Simulation summary

Compound & Case & Functional & Remark & Result \\
\hline
oxygen vacancy near the interface between HfO$_2$ and Ga-terminated GaAs(001) & 4.4 Å into the amorphous HfO2 from interface 2, the lower cation-terminated (001) face of GaAs against HfO2, at a site bonded to 3 Hf & DFT-r2SCAN & one site in one model; one charge is only metastable; the same calculation in HSE06 missed its lab check & thermodynamic charge-state transition energy (+1/0) from the valence band top of GaAs 1.53 eV \\
an As vacancy near the interface of Al2O3 on Ga-terminated GaAs(001) & 7.6 Å into the GaAs from interface 1, the upper cation-terminated (001) face of GaAs against Al2O3, at a site bonded to 4 Ga & DFT-HSE06 & one site in one model; one charge is only metastable; this method missed its lab check & thermodynamic charge-state transition energy (+3/+1) from the valence band top of GaAs -0.15 eV; E$_c$ − E(+3/+1), GaAs 1.40 eV; (+3/+1) charge transition level above the VBM of amorphous Al$_2$O$_3$ 2.58 eV; E$_C$ − E$_t$ (+3/+1, a-Al$_2$O$_3$) 2.86 eV; thermodynamic charge-state transition energy (+2/+1) from the valence band top of GaAs -0.33 eV; E$_c$ − E(+2/+1), GaAs 1.58 eV \\